WO2Br(ads) → WOBr(ads) + O(ads) on the W(110) surface by rev-vdW-DF2 => W-O distance in the transition state (breaking bond) 3.10 Å, magnitude of the transition state's imaginary frequency (rigid slab) 163 cm-1, net Bader charge on the adsorbate in the transition state -1.66 e, zero-point correction to the forward barrier -0.01 eV
a-TiO2 with an OH site density of 4.1 sites/nm², HfCl4 adsorbed on a full inhibitor layer of butylphosphonic acid (bound by BuPO3H2 + OH* → PC4H10O3* + H2O; 3.4 per nm²), 1.46 nm² cell by r2SCAN+rVV10 (remark: one patch of a glass that a learned potential made) => shortest distance from the molecule's Cl to an inhibitor's H 1.93 Å, shortest distance from the molecule's Hf to an inhibitor's O 2.10 Å, height of the precursor's Hf above the undisturbed layer's top heavy atom -1.6 Å, net Bader charge of the adsorbed molecule -0.07 e
SrNiSi3 (I4mm, #107), r2SCAN structure by r2SCAN with spin–orbit coupling + Boltzmann transport with a constant mean free path (remark: not checked against measurements) => transverse orbital magnetoresistance Δρ/ρ (averaged over three axes, with field times mean free path at 100 T nm) 1.4 %, transverse orbital magnetoresistance Δρ/ρ (averaged over three axes, with field times mean free path at 1000 T nm) 35 %, longitudinal orbital magnetoresistance Δρ/ρ (averaged over three axes, with field times mean free path at 100 T nm) 0.65 %, longitudinal orbital magnetoresistance Δρ/ρ (averaged over three axes, with field times mean free path at 1000 T nm) 14 %
OH-terminated α-Al2O3(0001) with a bridging-OH coverage of 15.3 per nm², reaction O-AlMe2* + O3 → O-AlMe(OOOMe)* (oxidant's insertion; following O-H* + AlMe3 → O-AlMe2* + CH4; the grafted Al is bonded to one O and one OH of the surface), 1.37 nm² cell by HSE06-D3(BJ)//r2SCAN+rVV10 (remark: not checked against measurements; a barrierless path may exist; a lower path may exist; a spin crossing wasn't calculated; its electronic state is in doubt; one determinant describes ozone poorly) => transition-state energy (relative to the separated reactants) -1.00 eV, reverse barrier 2.49 eV
CH4/InP(110), clean surface, coverage 0.68 per nm², intact by ωB97M-V//r2SCAN+rVV10 (remark: the same calculation in r2SCAN+rVV10 missed its lab check) => adsorption energy (negative if bound) -0.26 eV
intermediate INT1 of aqueous-phase Si–N bond scission by OH⁻ in the Si3N4 model cluster Si(OH)3-NHSiF3, 3 further explicit waters, etchant at 1 mol/L, associative path; at this point: adduct by ωB97M-V/SMD//B3LYP-D4 => Si-N Wiberg bond order (bond to the leaving group) 0.55, intrinsic atomic orbital charge on the central Si 1.84 e, intrinsic atomic orbital charge on the leaving N -1.22 e
loss of Cl⁻ from CoCl(NH2) on gas-phase electron attachment to leave neutral Co(NH2) by ωB97M-V//ωB97X-D3(BJ) (remark: not checked against measurements; spin-contaminated) => thermochemical threshold energy at 0 K 0.86 eV
RuO(CH2CHCHCH2)(ads) → Ru(CH2CHCHCH2)(ads) + O(ads) on the Ru(10-11) surface by RPBE//rev-vdW-DF2 => activation barrier from the adsorbed reactant 0.23 eV